We ran rVV10 on VHfTe₄ in P-3m1 (1 + 1 superlattice) and found that its bulk modulus is 33 GPa. When a freestanding sheet of NiO₂ (two layers, turned 180°, O over O) is calculated with HSE06+D3, the ionization potential is 9.7 eV. We ran PET-OMat-S (machine-learned potential) on In₆ZrHf in P4/nmm (2 + 2 superlattice) and found that its shear modulus (Hill average) is 32.21 GPa, its Young's modulus (Hill average) is 84.53 GPa, its Poisson's ratio (Hill average) is 0.312, its longitudinal speed of sound in a polycrystal is 3.687 km/s, its transverse speed of sound in a polycrystal is 1.927 km/s and its elastic Debye temperature is 225.9 K. When Pt₂Nb₃Ta₃ in R-3 (2 + 2 superlattice) is calculated with r²SCAN, the volume is 17 Å³ per atom. When PtNi₂Co₂Fe in Amm2 (1 + 1 superlattice) is calculated with PET-OMat-S (machine-learned potential), the bulk modulus is 178 GPa. We ran optB88-vdW on NiNbGe in Pnma (remark: doubtful: it includes the strain energy of another functional's geometry) and found that its energy of formation is -0.4 eV per atom. We ran MS-PBEl on L12 Ni₃Mn and found that its density of states within about 0.4 eV of the Fermi level is 0.695 states/eV per atom, its spin polarisation near the Fermi level is 6.07 % and its largest spin moment on one atom is 3.482 μB. In the lab, it shows an ordered moment of 3.18 μB (Cu3Au type, ordered, for Mn, 298 K, neutron diffraction). We ran r²SCAN on CuPdTi₄ in Cmmm and found that its volume is 16 Å³ per atom. When GaAuZr in P6₃/mmc is calculated with PBEsol, the calculated band gap is 0.0 eV. We ran r²SCAN on YSi₂ in P6/mmm and found that its energy of formation is -0.6 eV per atom. We ran r²SCAN on GaZnNi₂Pd₂Hf₂ in P-4m2 (2 + 2 superlattice) and found that its density is 11.46 g/cm³, its mean distance to the nearest neighbour is 2.678 Å, its mean distance from Ga to its 8 nearest neighbours is 2.687 Å and its mean distance from Zn to its 8 nearest neighbours is 2.683 Å. We ran PBEsol on IrGeP in Pmn2₁ and found that its volume is 16 Å³ per atom. When a freestanding sheet of LaFI₂ is calculated with r2SCAN+D3(BJ), the electron affinity is 3.7 eV. We ran MS-PBEl on SiGeSe₂S₂ in P1 (1 + 1 superlattice) and found that its hole mass (harmonic mean over directions) is 0.646 m_e. When a freestanding sheet of Te₂Se (two layers, parallel, Te over Te) is calculated with HSE06+D3 (remark: doubtful: a label or description may not fit the structure that was computed), the electron affinity is 5.3 eV. We ran r²SCAN on Ba₂CPNI₂ in Cm and found that its density is 4.015 g/cm³, its mean distance to the nearest neighbour is 2.442 Å, its lattice constant a is 11.19 Å, its lattice constant b is 5.138 Å, its lattice constant c is 8.478 Å and its β of the conventional cell is 96.43 °.